Calculated properties

When LaScIn2O6 (lanthanum scandium indium oxide) [R-3, no. 148] (-0.8% uniaxial deformation along [11-20]) is calculated with SevenNet-l3i5+D3(BJ) (machine-learned potential), the atomic volume is 15 A^3/atom.